With HSE06 on r2SCAN geometries, we obtain for an O atom (bonded to 1 In and 2 Ga at 1.83 to 2.17 Å) in amorphous In-Ga mixed oxide with a molar In-to-Ga ratio of 3:1 (defect-free, quenched sample 6) (remark: such values missed their lab check; a learned potential made the glass) a quadrupole coupling C_Q of ¹⁷O of 4.91 MHz. With HSE06 on r2SCAN geometries, we obtain for an O atom (bonded to 2 In and 2 Zn; 2.73 Å from the defect) at an O vacancy holding one H (charge +1; as H on metal; the missing O was bonded to 2 In and 1 Zn; nearest metals Zn at 1.8 Å, In at 2.1 Å, In at 2.6 Å, In at 3.7 Å and Zn at 3.8 Å) in amorphous In-Zn mixed oxide with a molar In-to-Zn ratio of 2:1 (remark: such values missed their lab check; a learned potential made the glass; includes a lasting rearrangement of the glass) a quadrupole coupling C_Q of ¹⁷O of 1.64 MHz. Calculations on an O atom (bonded to 2 Ga and 1 Zn; to 2 Ga and 2 Zn without the defect; 2.25 Å from the defect) at an O vacancy holding one H (charge -1; as H on metal; the missing O was bonded to 2 Ga and 2 Zn; nearest metals Ga at 1.8 Å, Zn at 2.2 Å, Ga at 2.4 Å, Zn at 3.3 Å and Ga at 3.6 Å) in amorphous In-Ga-Zn oxide (In:Ga:Zn = 1:3:2) with LAK on r2SCAN geometries (remark: such values missed their lab check; a learned potential made the glass; metals trap two of the electrons, and in HSE06 such forms are almost never as stable as charge +1) yield a quadrupole coupling C_Q of ¹⁷O of 5.42 MHz. Calculations on an O atom (bonded to 2 In, 1 Ga and 1 Zn at 1.86 to 2.30 Å) in a-InGaZnO₄ model prepared by cooling at 3 K/ps (defect-free, quenched sample 6) with r²SCAN (remark: such values missed their lab check; a learned potential made the glass) yield a quadrupole coupling C_Q of ¹⁷O of -3.10 MHz and a field-gradient asymmetry η of 0.70. With HSE06 on r2SCAN geometries, we obtain for an O atom (neighbours Zn at 1.83 Å (which has 3 O), Zn at 1.90 Å (4 O), Zn at 1.98 Å (4 O); 2.98 Å from the defect) at an O vacancy (charge +2; the missing O was bonded to 4 Zn; nearest metals Zn at 1.9 Å, Zn at 2.1 Å, Zn at 2.4 Å, Zn at 3.0 Å and Zn at 3.3 Å) in amorphous Ga-Zn mixed oxide with a molar Ga-to-Zn ratio of 1:2 (remark: such values missed their lab check; a learned potential made the glass) a quadrupole coupling C_Q of ¹⁷O of -3.37 MHz and a field-gradient asymmetry η of 0.58. With r²SCAN, we obtain for an O atom (bonded to 2 Ga and 2 Zn; to 2 Ga and 1 Zn without the defect; 2.33 Å from the defect) at an O vacancy holding one H (charge +1; as H on metal; the missing O was bonded to 1 Ga and 3 Zn; nearest metals Ga at 1.8 Å, Zn at 2.0 Å, Zn at 2.5 Å, Zn at 2.7 Å and Ga at 3.2 Å) in amorphous Ga-Zn oxide (Ga:Zn = 1:5) (remark: such values missed their lab check; a learned potential made the glass) a quadrupole coupling C_Q of ¹⁷O of -3.75 MHz and a field-gradient asymmetry η of 0.51. With HSE06 on r2SCAN geometries, we obtain for an O atom (bonded to 2 Ga and 1 Zn at 1.88 to 2.02 Å) in amorphous Ga-Zn mixed oxide with a molar Ga-to-Zn ratio of 5:1 (defect-free, quenched sample 3) (remark: such values missed their lab check; a learned potential made the glass) a quadrupole coupling C_Q of ¹⁷O of 6.32 MHz. With LAK on r2SCAN geometries, we obtain for an O atom (bonded to 1 Ga and 2 Zn; 2.01 Å from the defect) at interstitial H (charge -1; as a hydroxyl; nearest metals Ga at 2.5 Å, Zn at 2.6 Å, Ga at 2.7 Å, Zn at 2.7 Å and Zn at 2.9 Å) in amorphous Ga-Zn oxide (Ga:Zn = 2:1) (remark: such values missed their lab check; a learned potential made the glass; metals trap two of the electrons; includes a lasting rearrangement of the glass) a quadrupole coupling C_Q of ¹⁷O of 4.77 MHz. With HSE06 on r2SCAN geometries, we obtain for an O atom (bonded to 2 Ga at 1.81 to 1.86 Å) in amorphous In-Ga oxide (In:Ga = 1:2) (defect-free, quenched sample 8) (remark: such values missed their lab check; a learned potential made the glass) a quadrupole coupling C_Q of ¹⁷O of 4.57 MHz. Calculations on an O atom (bonded to 2 In and 1 Ga; 3.40 Å from the defect) at an O vacancy holding one H (charge +1; as H on metal; the missing O was bonded to 2 In, 1 Ga and 1 Zn; nearest metals Ga at 1.6 Å, Zn at 2.1 Å, In at 2.4 Å, In at 2.5 Å and Ga at 3.2 Å) in amorphous In-Ga-Zn oxide (In:Ga:Zn = 4:1:1) with r²SCAN (remark: such values missed their lab check; a learned potential made the glass) yield a quadrupole coupling C_Q of ¹⁷O of 5.67 MHz and a field-gradient asymmetry η of 0.15. With r²SCAN, we obtain for an O atom (bonded to 2 In and 1 Ga at 1.85 to 2.28 Å) in amorphous In-Ga mixed oxide with a molar In-to-Ga ratio of 2:1 (defect-free, quenched sample 5) (remark: such values missed their lab check; a learned potential made the glass) a quadrupole coupling C_Q of ¹⁷O of 4.92 MHz and a field-gradient asymmetry η of 0.50. Calculations on an O atom (bonded to 1 In and 2 Ga; 2.77 Å from the defect) at interstitial H (charge -1; as H on metal; nearest metals Ga at 1.5 Å, Ga at 2.2 Å, Ga at 2.6 Å, Ga at 3.2 Å and Ga at 3.3 Å) in amorphous In-Ga mixed oxide with a molar In-to-Ga ratio of 1:5 with r²SCAN (remark: such values missed their lab check; a learned potential made the glass; usually not the lowest form at this charge) yield a quadrupole coupling C_Q of ¹⁷O of 4.76 MHz and a field-gradient asymmetry η of 0.37. With LAK on r2SCAN geometries, we obtain for an O atom (bonded to 4 In; 2.94 Å from the defect) at an O vacancy with one H 3.1 Å away (charge -1; as H on metal; the missing O was bonded to 4 In; the metals nearest to the vacant site are In at 1.7 Å, In at 1.9 Å, In at 2.2 Å, In at 3.1 Å and In at 3.7 Å) in amorphous In-Ga-Zn oxide (In:Ga:Zn = 10:1:1) (remark: such values missed their lab check; a learned potential made the glass; it may ionize in a larger cell; metals trap two of the electrons, and in HSE06 such forms are almost never as stable as charge +1) a quadrupole coupling C_Q of ¹⁷O of -2.64 MHz. With r²SCAN, we obtain for an O atom (bonded to 2 In and 1 Ga; 2.81 Å from the defect) at an O vacancy holding one H (charge -1; as H on metal; the missing O was bonded to 1 In and 2 Ga; nearest metals Ga at 1.8 Å, In at 2.4 Å, Ga at 2.8 Å, In at 3.4 Å and Ga at 3.5 Å) in amorphous indium gallium zinc oxide with an atomic ratio of In:Ga:Zn = 3:2:1 (remark: such values missed their lab check; a learned potential made the glass; it may ionize in a larger cell; metals trap two of the electrons, and in HSE06 such forms are almost never as stable as charge +1) a quadrupole coupling C_Q of ¹⁷O of 4.48 MHz and a field-gradient asymmetry η of 0.45. Calculations on an O atom (bonded to 2 Ga and 1 Zn; 2.87 Å from the defect) at an O vacancy holding one H (charge +1; as H on metal; the missing O was bonded to 1 Ga and 3 Zn; nearest metals Zn at 1.7 Å, Zn at 2.1 Å, Ga at 2.7 Å, Zn at 2.7 Å and Ga at 3.5 Å) in amorphous indium gallium zinc oxide with an atomic ratio of In:Ga:Zn = 1:3:6 with r²SCAN (remark: such values missed their lab check; a learned potential made the glass) yield a quadrupole coupling C_Q of ¹⁷O of 5.15 MHz and a field-gradient asymmetry η of 0.79. Calculations on an O atom (bonded to 3 In; to 2 In and 1 Ga without the defect; 2.89 Å from the defect) at interstitial H (charge -1; as a hydroxyl; nearest metals In at 2.5 Å, In at 2.5 Å, Zn at 2.9 Å, In at 2.9 Å and Zn at 3.0 Å) in amorphous In-Ga-Zn oxide (In:Ga:Zn = 2:1:3) with LAK on r2SCAN geometries (remark: such values missed their lab check; a learned potential made the glass; metals trap two of the electrons, and in HSE06 such forms are almost never as stable as charge +1; includes a lasting rearrangement of the glass) yield a quadrupole coupling C_Q of ¹⁷O of 5.10 MHz.